Simulation summary

PBEsol on HSE06 geometries predicts that a titanium atom occupying a silicon lattice site (Ti_{Si}) in Si2N2O (Cmc21, #36) (charge -1, spin 1/2, about C1 symmetry, nucleus: Si with 1 O at 1.64 Å and 3 N at 1.67 to 1.75 Å, 2.99 Å from the atom with the most spin) has an integrated spin magnetization in the atom's Voronoi volume of 0.010 electrons.

DD-PBE0 on HSE06 geometries gives As on Si's site next to a vacancy of Si in diamond cubic Si (Fd-3m) (charge 0, spin 1/2, about Cs symmetry, nucleus: Si with 4 Si at 2.36 Å, 3.82 Å from the atom with the most spin) an integrated spin magnetization in the atom's Voronoi volume of 0.037 electrons.

DD-PBE0 on HSE06 geometries predicts that the fluorine–tin complex (F_{O}–Sn_{Si}) in alpha-quartz SiO2 (charge 0, spin 1/2, about C1 symmetry, nucleus: Si with 4 O at 1.59 to 1.62 Å, 3.31 Å from the atom with the most spin) has an integrated spin magnetization in the atom's Voronoi volume of 0.004 electrons.

DD-PBE0 on HSE06 geometries predicts that the lanthanum–hydrogen complex (La_{Hf}–H_{i}) in m-HfO2 (charge +1, spin 1/2, about C1 symmetry, nucleus: Hf with 7 O at 2.00 to 2.32 Å, 2.1 Å from the atom with the most spin) has an integrated spin magnetization in the atom's Voronoi volume of -0.013 electrons.

r2SCAN on HSE06 geometries predicts that a copper atom occupying a silicon lattice site (Cu_{Si}) in 4H-SiC (P63mc, #186) (4H polytype, charge +1, spin 1, on the hexagonal site of Si, about C1 symmetry, nucleus: C with 3 Si at 1.87 Å and 1 Cu at 2.02 Å, with the most spin, mean of 2 alike) has an integrated spin magnetization in the atom's Voronoi volume of 0.372 electrons.

r2SCAN on HSE06 geometries predicts that a carbon atom occupying a silicon lattice site (C_{Si}) in β-Si3N4 (charge -3, spin 1/2, about C1 symmetry, nucleus: Si with 4 N at 1.71 to 2.13 Å and 1 C at 1.94 Å, 1.94 Å from the atom with the most spin) (remark: this charge is never the stable one) has an integrated spin magnetization in the atom's Voronoi volume of -0.008 electrons.

PBEsol on HSE06 geometries gives the aluminum–vacancy complex (Al_{Hf}–V_{O}) in HfZrO4 (Pc, #7) (polar orthorhombic phase, Hf and Zr in alternate (001) planes, charge 0, spin 1/2, on the O site with 2 Hf and 2 Zr at a mean 2.19 Å, about C1 symmetry, nucleus: Zr with 6 O at 2.03 to 2.26 Å, 3.52 Å from the atom with the most spin) an integrated spin magnetization in the atom's Voronoi volume of 0.231 electrons.